{"formula": "diamond cubic Si", "sg": "Fd-3m", "case": "C on Si's site next to a vacancy of Si, charge +1, spin 1/2, about C3v symmetry, nucleus: Si with 4 Si at 2.35 to 2.36 Å, 4.06 Å from the atom with the most spin, mean of 3 alike", "xc": "DD-PBE0 on HSE06 geometries", "remark": "sensitive to the k-mesh", "spin-up minus spin-down electron count in the atom's Voronoi cell [electrons]": 0.002}